First-principles data

HSE06 on r²SCAN+rVV10 geometries predicts that layered hexagonal (held flat) ZnO with Be on 8.33% of the cation sites (clamped to the wurtzite phase's (0001) plane at +1% biaxial strain, one quasi-random Zn44Be4O48 cell) (remark: this method missed its lab check) has a calculated energy gap (counting any defect levels) of 3.02 eV.

r2SCAN predicts that tetragonal HfO₂ (P42/nmc) whose O sites are 3.12% vacant, uncompensated (clamped to the polar phase's (001) plane at -2% biaxial strain, in its own lowest orientation, Hf32O62 cell) (remark: not checked against measurements; the tetragonal cell has distorted in this method) has a calculated energy gap (counting any defect levels) of 1.64 eV.